First-principles data

| Compound | Space group | Case | Theory | Remark | Result |
|---|---|---|---|---|---|
| orthorhombic ZrSi2 (zirconium disilicide) | Cmcm | 0.2 atomic percent excess zirconium | r2SCAN + transition-state theory with r2SCAN vibrations | this method missed its lab check on diffusion in compounds; a lower path may exist | E_a of Zr net-transport diffusivity (not tracer) at 300 °C, ∥ c 2.04 eV; lg D of Zr parallel to c at 100 °C, mass-transport diffusivity rather than tracer diffusivity, D in cm² s⁻¹ -35.5; lg D of Zr parallel to c at 300 °C, mass-transport diffusivity rather than tracer diffusivity, D in cm² s⁻¹ -25.9; lg D of Zr parallel to c at 400 °C, mass-transport diffusivity rather than tracer diffusivity, D in cm² s⁻¹ -23.3; frequency factor D_0 for net transport of zirconium along c, as distinct from tracer diffusion 9e-09 cm²/s; activation volume ΔV* of the net-transport diffusion coefficient of Zr along c (not the tracer coefficient) -1.43 atomic volumes |
| low-density amorphous InGaZnO4 (4.75 g/cm³) | - | O atom (bonded to 2 In and 1 Ga; 3.82 Å from the defect) at interstitial H (charge +1; as a hydroxyl; nearest metals Zn at 2.4 Å, Ga at 2.5 Å, Ga at 2.6 Å, In at 2.8 Å and In at 3.0 Å) | r²SCAN | not checked against measurements; a learned potential made the glass; includes a lasting rearrangement of the glass; without the cell's charged background, about 0.2 eV higher per unit of positive charge; with the core hole its sign may differ | O 1s XPS binding energy shift (initial-state approximation) referenced to the mean of all O sites in the defect-free film -0.29 eV; O 1s binding energy shift in the initial-state approximation, relative to the same atom without the defect 0.06 eV |
| Mo(110)/wz-Al0.67Sc0.33N(0001)/Mo(110) heterostructure under short-circuit conditions | - | 8 cation planes thick, ordered alloy with zigzag chains of the rarer cation, bcc Mo strained to fit the film, abrupt single-domain model, planes counted from the interface that the polarization points away from | r2SCAN+rVV10 | not checked against measurements | Bader charge averaged over the cations in cation plane 7 2.22 e; Bader charge averaged over the cations in cation plane 8 2.03 e |
| β-Si3N4(10-10) after 1.5 exchange reactions per nm² on the bare surface, each replacing 2 N with 3 O | - | 1.32 nm² surface cell | r2SCAN+rVV10 | a rebuilt layer, which a real surface needn't reach | change in vacuum level on surface modification, aligned to the potential in the slab interior -0.39 eV |
| (Sc, Nb) co-doped CaTiO3 perovskite (1 Sc and 1 Nb on Ti sites per 8 f.u.) | - | lowest-energy config. found, stress σ = 0, s.g. P1 | r2SCAN+rVV10 | not checked against measurements | mean distance between scandium and its coordinating neighbours 2.063 angstrom; d_min of Sc bonds 2.054 angstrom; CN_eff(Sc) 6; Δr_max(Sc) from the ideal site 0.01 angstrom; Δr_max(O) from the ideal site 0.57 angstrom |
| pristine monoclinic HfO2(001) | - | Cl atom (in BCl2; bonded to B, and to Hf of the surface) of reacted BCl3 (split into BCl2 (on Hf and O) and Cl (on Hf)), surface coverage 0.95 nm⁻² | r2SCAN on r2SCAN+rVV10 geometries | the surface is metastable, as it has a lower form; other products may be lower | Bader charge on Cl in the ground state -0.69 e; Bader charge on Cl in the core-hole state, including the charge of the hole 0.04 e; Bader electron gain ΔN of the adsorbate in response to core ionization (overestimates the transferred charge) 0.23 |
| the gas-phase ion-pair formation e⁻ + AsOF2 → AsOF⁺ + F⁻ + e⁻ | - | - | ωB97M-V//ωB97X-D3(BJ) | not checked against measurements | reaction threshold energy from thermochemistry at 0 K 10.33 eV |
| amorphous In-Ga-Zn oxide (In:Ga:Zn = 5:1:6) | - | Zn atom (bonded to 4 O; 3.69 Å from the defect) at interstitial H (charge +1; as a hydroxyl; nearest metals Zn at 2.6 Å, Ga at 2.7 Å, Zn at 2.8 Å, Zn at 2.8 Å and In at 2.9 Å) | r²SCAN | such values missed their lab check; a learned potential made the glass | ⁶⁷Zn C_Q 34.5 MHz; electric-field-gradient (EFG) asymmetry η 0.64 |
| Si2Cl6 adsorbed on H-terminated Si(100)-(2×1) with one H per dimer atom | - | intact molecule, surface coverage 0.85 nm^-2 | HSE06-D3//r2SCAN+rVV10 | not checked against measurements | electronic adsorption energy ΔE_ads, exothermic negative -0.70 eV |
| an isolated pair of neutral Si and Fe atoms | - | lowest electronic state found | scalar-relativistic r2SCAN | - | HOMO energy at 0.5 Å -4.20 eV; HOMO energy at 0.6 Å -4.53 eV; HOMO energy at 0.7 Å -4.86 eV; HOMO energy at 0.8 Å -4.20 eV; HOMO energy at 0.9 Å -3.72 eV; HOMO energy at 1 Å -3.70 eV |
| hydroxylated m-ZrO2(-111) with 4.5 bridging OH/nm² | - | reaction O-H* + MoO2Cl2 → O-MoO2Cl* + HCl at a full inhibitor layer of aniline (bound by aniline + OH* → C6H6N* + H2O; 2.3 per nm²), less one molecule per cell,, 1.33 nm² supercell | optB88-vdW//r2SCAN+rVV10 | not checked against measurements | overall reaction energy, separated reactants to separated products -0.79 eV |
| bare W(110) | - | reaction C6H6N* + NH3 → aniline + NH2* at a full inhibitor layer of aniline (bound by aniline → C6H6N* + ½ H2; 2.0 per nm²), 1.48 nm² cell, gas at 10 Pa | transition-state theory on r2SCAN+rVV10 | this method missed its lab check on layers' densities and losses; a higher saddle may lie on the way; the reference surface relaxed to a lower form | activation energy of the reaction from the adsorbed state, from the local Arrhenius slope at 250 °C 0.51 eV; base-10 logarithm of the Arrhenius A factor for reaction from the adsorbed precursor state in s⁻¹ at 250 °C 12.0; log k (base 10, k in s⁻¹) for the surface reaction from the adsorbed state at 250 °C 7.1; log10 of the rate constant of the reverse reaction in s⁻¹ at 250 °C 12.9; log10 of the reaction probability per impingement at T = 250 °C -15.8 |